Task: estimate the VASP (PBEsol, Makov-Payne) result for the 4-fold vacancy in HfO$_2$ (Δμ(O) = −2 eV).
Answer: relaxation energy for the first trapped electron 1.11 eV and binding energy 0.000 eV